{"formula": "tetragonal MnGeO₄", "sg": "I4₁md, No. 109", "xc": "HSE06 hybrid DFT", "calculated band gap [eV]": 2.5}